Computed values

* L10 VRh: r2SCAN+rVV10 density of states within about 0.4 eV of the Fermi energy 1.029 states/eV per atom
* trigonal CsMnVCl6 (cesium manganese vanadium chloride) in P312, No. 149: optPBE-vdW density of states within about 0.4 eV of the Fermi energy 0.473 states/eV per atom, degree of spin polarisation around E_F 100 %, highest spin moment of any atom 4.380 μ_B